Within DFT (LDA), Mn3FeNi12 (space group P4/mmm) (+4.5% biaxial strain in the (001) plane) is found to have a lattice parameter a of 3.610 angstrom, a c-axis length of 13.07 angstrom, a D_calc of 9.018 g/cc, a mean nearest-neighbour distance of 2.429 angstrom, a distance from manganese to the closest atom in its first coordination shell of 2.431 angstrom and a maximum distance from Mn to its first-shell neighbors of 2.552 angstrom.
cubic InP (space group F-43m) was studied in DFT-PBE, where its lattice parameter a equals 5.961 angstrom, its D_calc equals 4.572 g/cc, its mean nearest-neighbour distance equals 2.581 angstrom, its distance from phosphorus to the closest atom in its first coordination shell equals 2.581 angstrom and its maximum distance from P to its first-shell neighbors equals 2.581 angstrom. In the lab, it shows a = 5.87 Å (cubic, single crystal) and a density of 4.78 g/cm³ (zincblende).